DFT-PBEsol predicts that La/Mo co-doped tetragonal Hf0.5Zr0.5O2 (P42/nmc) with 12.5% La and 6.25% Mo on the cation sites (cell and ions relaxed to zero stress, single Hf13Zr13La4Mo2O64 SQS cell) (remark: the same calculation in r2SCAN+rVV10 missed its lab check; the tetragonal cell is distorted, and is tetragonal only on average) has a relative energy with respect to the ferroelectric Pca2_1 phase of -23.0 meV per formula unit.

LAK on r²SCAN geometries gives an O atom (bonded to 2 In and 1 Zn; 3.36 Å from the defect) at interstitial H (charge +1; as a hydroxyl; nearest metals In at 2.6 Å, In at 2.7 Å, Ga at 2.7 Å, In at 2.8 Å and In at 3.0 Å) in a-In–Ga–Zn–O with cation ratio In:Ga:Zn = 2:1:2 (remark: such values missed their lab check; a learned potential made the glass) a NQCC C_Q for ¹⁷O of 4.58 MHz.

RPBE on r²SCAN geometries predicts that vacancy-mediated gallium diffusion in ZrB2 (zirconium boride) in P6/mmm (substituting for Zr, as a complex with a vacant Zr site) (remark: not checked against measurements; may not be converged with the cell's size) has an impurity–vacancy binding energy (positive if attractive) of 0.33 eV.

r²SCAN+rVV10 predicts that the reaction O-Mn(EtCp)* + NH3 → O-Mn(NH2)* + EtCpH (co-reactant's ligand exchange; following O-H* + Mn(EtCp)2 → O-Mn(EtCp)* + EtCpH; the grafted Mn is bonded to one O and one OH of the surface) on α-cristobalite SiO2(101) with single silanols (one OH per surface Si) at 4.9 per nm² (1.63 nm² slab cell) has a qB(reacting Mn, TS) of 1.46 e, a qB(reacting N, TS) of -1.26 e and a qB(reacting H, TS) of 0.32 e.

RPBE on rescaled r²SCAN geometries predicts that an unsupported 1.43-nm-thick nanosheet with (001) faces, made of Ru-Al compound Ru2Al3 in I4/mmm ([110] transport at 300 K, 10 atomic layers, two Al-terminated surfaces with an as-cut outer Al–Ru interlayer distance of 1.26 Å) (remark: not checked against measurements) has a ballistic conductance per width G/W at -0.2 eV relative to the Fermi level of 10.2 G₀/nm, a ballistic conductance per width G/W at -0.1 eV relative to the Fermi level of 9.41 G₀/nm, a ballistic conductance per width G/W at +0.1 eV relative to the Fermi level of 8.26 G₀/nm and a ballistic conductance per width G/W at +0.2 eV relative to the Fermi level of 7.67 G₀/nm.

PBE0-D3(BJ)/SMD//B3LYP-D4 gives Si–Ge oxidation by ClO⁻(aq) in SiGe modeled as the SiH2(OH)-GeH3 cluster (extra explicit H2O: 3, etchant: 1 mol/L, mechanism: one-step oxidation) (remark: this method missed its lab check; only the oxidant's O transfer was searched, and its Cl transfer may be much faster; ωB97M-V's barriers for Ge and SiGe are far above those from measured etch rates) a ΔG‡(25 °C, largest rise from reactants or any earlier minimum) of 37.9 kJ/mol and a log10 of the pseudo-first-order Eyring rate constant per bond in s⁻¹ at 25 °C and 1 mol/L etchant of 6.2.

HSE06 on r²SCAN geometries predicts that an In atom (bonded to 6 O; 3.89 Å from the defect) at an O vacancy holding one H (charge +1; as H on metal; the missing O was bonded to 1 In, 2 Ga and 1 Zn; nearest metals Ga at 1.8 Å, Zn at 2.2 Å, In at 2.4 Å, Ga at 3.1 Å and Zn at 3.5 Å) in a-In–Ga–Zn–O with cation ratio In:Ga:Zn = 2:3:1 (remark: such values missed their lab check, which had only other elements; a learned potential made the glass; includes a lasting rearrangement of the glass) has a ¹¹⁵In nuclear quadrupole coupling constant (C_Q) of 220 MHz.

HSE06-D3(BJ)//r²SCAN+rVV10 predicts that the reaction Te(C2H5)2(g) → TeC2H5* + C2H5* (dissociative adsorption; TeC2H5 goes to the Ga atom and C2H5 to the As atom) at two bonded surface atoms (bare Ga and bare As) on unpassivated clean GaAs(110) surface (1.35 nm² slab cell) (remark: r2SCAN+rVV10 missed its lab check on barriers) has an activation energy from the adsorbed state of 1.98 eV, an ETS − E(separated reactants) of 0.33 eV and a reverse activation barrier Ea(rev) of 2.25 eV.